Computed values

surface reaction MoO2Cl2* + Si* ⟶ MoO2Cl* + SiCl* on the Mo(321) slab
functional: rev-vdW-DF2
remark: this method missed its lab check
activation barrier from the separately adsorbed reactants: 1.14 eV

surface reaction CCHCH2CCCH2CH2CHO* + O* ⟶ CCHCH2CCCH2CH2CO* + OH* on the Ru(0001) slab
functional: r2SCAN+rVV10//rev-vdW-DF2
remark: the same calculation in rev-vdW-DF2 missed its lab check; a lower path, on which other bonds change too, may exist
activation barrier from the separately adsorbed reactants: 1.78 eV